GGA-PBEsol run on diffusion of carbon along the Σ3 (112)[1-10] symmetrical tilt grain boundary in body-centered cubic molybdenum (remark: the same calculation in r2SCAN missed its lab check) finished: energy of C in the substitutional position above its ground-state configuration there = 2.23 eV, interstitial C energy relative to the most stable C site there = 0.00 eV
RPBE run on GB diffusion of C in the Σ5 (310)[001] symmetric tilt GB of fcc Rh (remark: the same calculation in r2SCAN missed its lab check) finished: energy of C in the substitutional position above its ground-state configuration there = 1.40 eV, interstitial C energy relative to the most stable C site there = 0.00 eV